Calculated properties

[DFT (PBEsol)] CsLiAg2Te2 (P-3m1) (remark: doubtful): low-frequency dielectric constant = 15
[r²SCAN+rVV10] HfWSe₂Te₂ (P6̄m2, #187): N(E) within ~0.2 eV of E_F = 0.283 states/eV per atom, Voigt–Reuss–Hill shear modulus = 12.41 GPa, Young's modulus (Voigt–Reuss–Hill average) = 33.26 GPa, elastic stiffness c11 = 70.70 GPa, elastic stiffness c12 = 54.22 GPa, elastic stiffness c13 = 9.70 GPa
[hybrid DFT (HSE06)] LuAlSi (Cmcm, #63) (remark: doubtful: it includes the strain energy of another functional's geometry): formation energy per atom = -0.6 eV atom⁻¹
[PET-OMAD-S (machine-learned potential)] Ti₂VCN₂ (Imm2, #44): K_0 = 273 GPa
[DFT (r2SCAN)] WAu₄ (R3̄m, #166): formation energy per atom = 0.2 eV atom⁻¹
[DFT (r2SCAN)] CaPbS2 (C2/m) (remark: doubtful): electron band mass = 0.56 m_e
[SCAN+rVV10] Sr₃BaS₄ (Cmmm, #65): directionally averaged hole effective mass (harmonic mean) = 0.571 m_e
[DFT (r2SCAN)] Hf2Nb2CN3 (Pmmm): volume = 11 Å^3/atom